Calculated properties

- CH3CH(CH2)NC(CH3)O adsorbed on Co(0001): optB88-vdW//rev-vdW-DF2 (remark: the same calculation in rev-vdW-DF2 missed its lab check) formation energy ΔE$_f$ with respect to gaseous CH$_4$, NH$_3$, H$_2$O and H$_2$ 3.68 eV
- gas-phase reaction MoF4(OH) → MoF4 + OH: a collision-limit estimate on ωB97M-V//PBE0-D3(BJ) (remark: not checked against measurements) log₁₀ of the upper-bound high-pressure-limit rate coefficient in s⁻¹ at 200 °C -17.5, log₁₀ of the upper-bound high-pressure-limit rate coefficient in s⁻¹ at 300 °C -11.4, log₁₀ of the upper-bound high-pressure-limit rate coefficient in s⁻¹ at 400 °C -7.0